As measured, Bi12SiO20 (I23) has a longitudinal speed of sound of 3.83 km/s (298 K). When Bi12SiO20 (I23) is calculated with r2SCAN, the bulk-to-shear modulus ratio is 1.83, the speed of longitudinal sound waves is 3.25 km s⁻¹, the transverse acoustic velocity is 1.83 km s⁻¹, the Debye velocity is 2.03 km s⁻¹, the characteristic Debye temperature Θ is 238 K and the theoretical minimum κ$_{L}$ is 0.59 W m-1 K-1.

When ZrNiSi$_{2}$ (Cmcm) is calculated with r2SCAN (remark: metallic, and in good metals electrons carry most of the heat), the bulk-to-shear modulus ratio is 2.12, the speed of longitudinal sound waves is 6.84 km s⁻¹, the transverse acoustic velocity is 3.68 km s⁻¹, the Debye velocity is 4.11 km s⁻¹, the characteristic Debye temperature Θ is 501 K and the theoretical minimum κ$_{L}$ is 1.3 W m-1 K-1.

We ran r2SCAN on Rb$_{2}$Pb$_{2}$Ge$_{2}$O$_{7}$ (P$\bar{3}$m1) and found that its bulk-to-shear modulus ratio is 1.69, its speed of longitudinal sound waves is 3.60 km s⁻¹, its transverse acoustic velocity is 2.07 km s⁻¹, its Debye velocity is 2.30 km s⁻¹, its characteristic Debye temperature Θ is 258 K and its theoretical minimum κ$_{L}$ is 0.61 W m-1 K-1.

When Ta$_{3}$VMn$_{2}$ (P4/mmm) is calculated with r2SCAN (remark: metallic, and in good metals electrons carry most of the heat), the bulk-to-shear modulus ratio is 2.01, the speed of longitudinal sound waves is 5.16 km s⁻¹, the transverse acoustic velocity is 2.82 km s⁻¹, the Debye velocity is 3.14 km s⁻¹, the characteristic Debye temperature Θ is 382 K and the theoretical minimum κ$_{L}$ is 1.0 W m-1 K-1.

We ran r2SCAN on WFe$_{4}$Ir (F$\bar{4}$3m) (remark: metallic, and in good metals electrons carry most of the heat) and found that its bulk-to-shear modulus ratio is 2.13, its speed of longitudinal sound waves is 5.30 km s⁻¹, its transverse acoustic velocity is 2.85 km s⁻¹, its Debye velocity is 3.18 km s⁻¹, its characteristic Debye temperature Θ is 408 K and its theoretical minimum κ$_{L}$ is 1.1 W m-1 K-1.

We ran r2SCAN on Hf$_{3}$Pd$_{4}$As$_{4}$ (Pm) (remark: metallic, and in good metals electrons carry most of the heat) and found that its bulk-to-shear modulus ratio is 2.48, its speed of longitudinal sound waves is 4.46 km s⁻¹, its transverse acoustic velocity is 2.28 km s⁻¹, its Debye velocity is 2.55 km s⁻¹, its characteristic Debye temperature Θ is 291 K and its theoretical minimum κ$_{L}$ is 0.73 W m-1 K-1.

We ran r2SCAN+rVV10 on BiSb$_{3}$Te$_{6}$ (Cm) and found that its bulk-to-shear modulus ratio is 1.56, its speed of longitudinal sound waves is 2.91 km s⁻¹, its transverse acoustic velocity is 1.71 km s⁻¹, its Debye velocity is 1.90 km s⁻¹, its characteristic Debye temperature Θ is 175 K and its theoretical minimum κ$_{L}$ is 0.34 W m-1 K-1.

When K$_{2}$Fe(SO$_{4}$)$_{2}$·2H$_{2}$O (P$\bar{1}$) is calculated with r2SCAN+U, the bulk-to-shear modulus ratio is 2.23, the speed of longitudinal sound waves is 4.80 km s⁻¹, the transverse acoustic velocity is 2.54 km s⁻¹, the Debye velocity is 2.84 km s⁻¹, the characteristic Debye temperature Θ is 373 K and the theoretical minimum κ$_{L}$ is 1.1 W m-1 K-1.

We ran r2SCAN+rVV10 on BaAg$_{5}$S$_{4}$ (P$\bar{1}$) (remark: metallic, and in good metals electrons carry most of the heat) and found that its bulk-to-shear modulus ratio is 2.71, its speed of longitudinal sound waves is 2.86 km s⁻¹, its transverse acoustic velocity is 1.42 km s⁻¹, its Debye velocity is 1.59 km s⁻¹, its characteristic Debye temperature Θ is 163 K and its theoretical minimum κ$_{L}$ is 0.37 W m-1 K-1.

We ran r2SCAN on Mg$_{6}$CdZnO$_{8}$ (P4/mmm) and found that its bulk-to-shear modulus ratio is 1.57, its speed of longitudinal sound waves is 8.07 km s⁻¹, its transverse acoustic velocity is 4.74 km s⁻¹, its Debye velocity is 5.26 km s⁻¹, its characteristic Debye temperature Θ is 726 K and its theoretical minimum κ$_{L}$ is 2.1 W m-1 K-1.

When C$_{4}$H$_{6}$S$_{4}$ (P2$_{1}$/c) is calculated with r2SCAN+rVV10, the bulk-to-shear modulus ratio is 2.05, the speed of longitudinal sound waves is 3.52 km s⁻¹, the transverse acoustic velocity is 1.91 km s⁻¹, the Debye velocity is 2.14 km s⁻¹, the characteristic Debye temperature Θ is 274 K and the theoretical minimum κ$_{L}$ is 0.76 W m-1 K-1.

We ran r2SCAN+rVV10 on C$_{7}$H$_{7}$ClCuNO$_{2}$ (P2$_{1}$/c) and found that its bulk-to-shear modulus ratio is 2.47, its speed of longitudinal sound waves is 3.78 km s⁻¹, its transverse acoustic velocity is 1.94 km s⁻¹, its Debye velocity is 2.17 km s⁻¹, its characteristic Debye temperature Θ is 302 K and its theoretical minimum κ$_{L}$ is 0.93 W m-1 K-1.